First-principles data

r2SCAN predicts that a (11-20)-oriented Ir3Si2 surface [P-3m1] (4.0 Å slab) has a density of states N(E) averaged over approximately EF ± 0.2 eV of 0.831 states/eV per atom.

rev-vdW-DF2 gives Ca2Ir2GaSi [P4mm] a density of states N(E) averaged over approximately EF ± 0.4 eV of 0.402 states/eV per atom.

r2SCAN+rVV10 predicts that a silver-for-platinum substitution in PtPd2Ni9 [P4/mmm] (1/4 substitution) has a density of states N(E) averaged over approximately EF ± 0.4 eV of 1.109 states/eV per atom, a spin polarisation in the vicinity of the Fermi level of -73.73 %, a net spin magnetization integrated over the cell of 32.2 μB and a largest local spin magnetic moment μ_spin of 0.874 μB.

HSE03 predicts that the (001) surface of Ag3Te2 [P-421m] (10.2 Å film) (remark: doubtful: it includes the strain energy of another functional's geometry) has a surface energy γ of 0.20 J m⁻².